First-principles data

r²SCAN predicts that Si substituting for Ga in trigonal Ga₂GeRh₂ (P3̄m1) (1 out of 12) has a ΔE_sub of -0.04 eV. HSE predicts that a (010) film of Au4CuGa (about 11 Å thick ({001} on the underlying tetragonal axes), with Pd for the outermost Au) (remark: doubtful) has a work function Φ of 4.84 eV. HSE12s predicts that a (100) slab of monoclinic CoTa₅ (C2/m) (t_film = 4.8 Å) (remark: doubtful: the cells may be in different spin or electronic states, so their differences needn't come from the stated change) has an electronic density of states near the Fermi level (within about 0.2 eV) of 0.558 states/eV per atom. optB88-vdW predicts that a (112̄0) slab of rhombohedral TiW₆ (R3̄) (t_film = 17.6 Å) has a work function Φ of 4.35 eV.